DFT results

Calculations on O incorporated on the N sublattice ($\mathrm{O_{N}}$) in rock salt hafnium nitride in Fm$\bar{3}$m (1 in 16) with r2SCAN yield an energy of substitution of -0.96 eV.